Calculated properties

According to OFR2, Ta$_{5}$Nb$_{5}$Mn$_{2}$ (Pmm2, #25) (Pmm2 atomic arrangement with 34% mixed pairs) (remark: doubtful: it includes the strain energy of another functional's geometry) has a ΔE relative to the Pmmm configuration of -2.903 meV atom⁻¹.